## orthorhombic Pb3Ge5 in Pmm2
DFT (PBEsol) results
incompressibility: 46 GPa

## tetragonal Cu2CdSiS4 in I-42m
MACE-MPA-0+D3(BJ) (machine-learned potential) results
incompressibility: 80 GPa

## tetragonal MgTaRu2 in P4/mmm
DFT (PBEsol) results
incompressibility: 183 GPa

## Mn5Si in Cmmm
PET-OMat-S (machine-learned potential) results
incompressibility: 179 GPa

## rhombohedral Ca2RuGa3 in R-3m
DFT (PBEsol) results
incompressibility: 84 GPa

## ScZrGe2As2 in P4mm
hybrid DFT (HSE06) results
incompressibility: 92 GPa

## AgCu2Pt in P-6m2
DFT (r2SCAN) results
incompressibility: 164 GPa

## cubic IrPd3 in Pm-3m
DFT (PBEsol) results
incompressibility: 249 GPa

## orthorhombic ScGe2NbO6 in Amm2
PET-OMAD-S (machine-learned potential) results
incompressibility: 90 GPa

## rhombohedral BaSnTe2 in R-3m
PET-MAD-S 1.6 (machine-learned potential) results
incompressibility: 35 GPa

## trigonal Ru3Al2Sn in P-3m1
MACE-MPA-0 (machine-learned potential) results
incompressibility: 191 GPa

## cubic HfPtSi in F-43m
DFT (r2SCAN) results
incompressibility: 177 GPa